With HSE06+D3(BJ), we obtain for a freestanding sheet of AsSeCl (P3m1, #156) (1 layer) a m_e* of 0.21 m₀.
Calculations on the Co_{Ti} defect in titanium trisulfide (P2₁/m, #11) (1 in 8) with vdW-DF-C09 (remark: doubtful: the moment doesn't fit the electron count, so bands are partly filled on this k-mesh) yield a cell spin magnetic moment of 0.740 Bohr magnetons and a highest spin moment of any atom of 0.346 Bohr magnetons.
With DFT (PBEsol), we obtain for Sc4AsTe2Se2 (C2/m) a bulk modulus of 59 GPa.
With r2SCAN meta-GGA, we obtain for Y₂Sc₄AsS₅ (P1, #1) a mean atomic volume of 19.4 Å^3/atom.
With DFT (PBEsol), we obtain for the neutral V_{Rb} defect (site 2 of 2) in rubidium magnesium chloride (P6₃/mmc, #194) (40-atom cell) (remark: doubtful: the moment doesn't fit the electron count, so bands are partly filled on this k-mesh) a cell spin magnetic moment of 0.843 Bohr magnetons and a highest spin moment of any atom of 0.133 Bohr magnetons.
Calculations on the (001) surface plane of GeSiO₄ (P4̄2₁m, #113) (11.2 Å film) with DFT-LDA yield an E_vac − E_VBM of 6.65 eV.
Calculations on the Hf_{Ca} defect (16-fold site) in Ca₂Pt₅P₂ (P4/mmm, #123) (1 in 8) with r2SCAN meta-GGA yield a mean density of states in a window of roughly ±0.4 eV centred on E_F of 0.278 states/eV per atom.
With PBEsol+SOC, we obtain for CaMnIrGe2 (I-4m2) a magnetization M of 0.53 Bohr magnetons per atom.
With optB88-vdW, we obtain for the (100) surface of HfZrAs2S2 (Imm2) (5.3 Å film) a workfunction of 3.82 eV.
With HSE06 hybrid DFT, we obtain for the neutral La_{Au} defect in La₂AuGe (P4/mmm, #123) (32-atom cell) a mean density of states in a window of roughly ±0.4 eV centred on E_F of 0.655 states/eV per atom.
Calculations on the (110) surface plane of Rb₃As₂ (C2/c, #15) (18.9 Å film) with r2SCAN meta-GGA yield a calculated E_gap of 0.00 eV.
Calculations on Ru₂Ni (Cmcm, #63) with HSEsol yield a mean density of states in a window of roughly ±0.4 eV centred on E_F of 0.815 states/eV per atom.
With DFT-LDA, we obtain for the (110) surface of ZrCoNiSn (F-43m) (4.4 Å film) a mean density of states in a window of roughly ±0.2 eV centred on E_F of 1.144 states/eV per atom.
With DFT (PBEsol), we obtain for the (101̄0) surface plane of Y₃NiIn₂Ga₃ (P6̄2m, #189) (18.4 Å film) a mean density of states in a window of roughly ±0.2 eV centred on E_F of 0.496 states/eV per atom.
Calculations on Ni₄InAuZn₂ (Cmmm, #65) with r2SCAN meta-GGA yield a mean atomic volume of 13.1 Å^3/atom.
Calculations on the (010) surface plane of Na₂TlAs (P2₁/m, #11) (9.1 Å film) with r2SCAN+D4 yield a conduction band minimum below the vacuum level of 2.89 eV.
With vdW-DF-cx, we obtain for the (100) surface plane of CaMnF₆ (C2/m, #12) (11.7 Å film) an E_vac − E_VBM of 7.50 eV.
Calculations on a (010) slab of Mg₂ZnSi (about 8 Å thick (on the ordered crystal's own axes), with Cd for the outermost Mg) with BEEF-vdW yield a workfunction of 4.63 eV.
Calculations on CaIn₂PbBr₆ (R3, #146) with SevenNet-0 (machine-learned potential) yield a shear modulus (VRH average) of 5.16 GPa, a VRH Young's modulus of 14.36 GPa, a C11 of 32.73 GPa, a C12 of 23.55 GPa, a C13 of 18.37 GPa and a C33 of 22.04 GPa.
With PET-OMat-S (machine-learned potential), we obtain for the neutral V_{P} defect in LiBaP (P6̄m2, #187) (54-atom cell, from the pure elements) a ΔE_f of 3.00 eV.
With DFT (PBEsol), we obtain for Ba2Zn2Se3S (Pm) a shear modulus (VRH average) of 13.42 GPa, a VRH Young's modulus of 34.44 GPa, a BaZnSe₂–BaZnS₂ mixing energy (P42/m endmembers as reference) of 0.199 meV atom⁻¹, a VRH Poisson's ratio of 0.284, a polycrystalline longitudinal sound velocity of 3.240 km s⁻¹ and a transverse sound velocity v_t of the polycrystalline aggregate of 1.781 km s⁻¹.
Calculations on the (0001) surface of La3Co3Bi (P63/m) (6.3 Å film) with r2SCAN meta-GGA yield a workfunction of 2.89 eV.
Calculations on the Ru_{V} defect in zircon-type lutetium orthovanadate (I4₁/amd, #141) (1 in 6) with r2SCAN meta-GGA yield a cell spin magnetic moment of 1 Bohr magnetons and a highest spin moment of any atom of 0.533 Bohr magnetons.
With TASK, we obtain for Zn₄As₅P₃ (P1, #1) an onset energy of strong light absorption (abs. coeff. 10/μm) of 2.683 eV, a reflectance at 589 nm of 28.16 %, a n(589 nm) of 3.261, an optical constant k at λ = 589 nm of 0.000, a n(193 nm) of 2.324 and an optical constant k at λ = 193 nm of 2.411.
Calculations on the O_{F} defect (site 3 of 3) in Ge₂SnF₈ (C2/m, #12) (1 in 24) with r2SCAN+rVV10 (remark: doubtful: differences from other cells or methods may come from unequal k-meshes, smearings or other settings) yield a highest spin moment of any atom of 0.182 Bohr magnetons.
Calculations on a neutral Ge interstitial in Y2Ni4SnGe3 (P-4m2) (30-atom cell) with r2SCAN+rVV10 yield a mean density of states in a window of roughly ±0.4 eV centred on E_F of 0.496 states/eV per atom.
With DFT-LDA, we obtain for a freestanding sheet of PtPd₂Te₃Se₃ (R3, #146) (3 layers) (remark: doubtful) a workfunction of 4.59 eV.
With r2SCAN meta-GGA, we obtain for HfSnTe₂ (P4mm, #99) a mean density of states in a window of roughly ±0.4 eV centred on E_F of 0.620 states/eV per atom.
Calculations on the In_{Ta} defect in C15 TaV₂ (1 in 8) with HSE06 hybrid DFT yield a substitution energy of 0.84 eV.
Calculations on Sc8RuCu2 (C2/m) with DFT (PBEsol) yield an elastic Debye temperature θ_D of 342.0 K.
In experiments on Ca3V2O8 (R3c), the optical gap is 3.5 eV (fundamental absorption boundary, optical absorption). Calculations on calcium orthovanadate (C2/m, #12) with EV93 yield a calculated widest DOS gap near the Fermi level E_F of 3.715 eV and a calculated gap between the highest occupied and lowest unoccupied levels of 3.715 eV.
Calculations on the (101̄0) surface plane of Sr₆RhGa₂ (P6̄2m, #189) (22.9 Å film) with r2SCAN+SOC (remark: doubtful: it includes the strain energy of another functional's geometry) yield a surface energy σ of 0.51 J/m².